compound & space group & system & theory & remark & result \\
\hline
C40 CrSi2 & P6222 & Mn substituting for Si, 1 in 18 & r2SCAN & - & substitution energy 0.86 eV \\
WNiAl2 & Fm-3m & Cu substituting for Ni, 1 in 8 & LDA & - & mean density of states in a window of roughly ±0.4 eV centred on E_F 0.787 states/eV per atom \\
trigonal ZrMo₂O₈ (zirconium molybdate) & P3̄m1, #164 & - & rev-vdW-DF2 & - & Hill shear modulus 8.33 GPa; E_VRH 22.93 GPa; C13 21.13 GPa; C33 13.73 GPa; ν (Hill average) 0.376 \\
hexagonal Na₃Ca₃InP₄ & P6₃mc, #186 & Sr atom occupying a Na lattice site (Sr_Na), sublattice concentration 1/12 & optB88-vdW & doubtful: it includes the strain energy of another functional's geometry & substitution energy -0.22 eV \\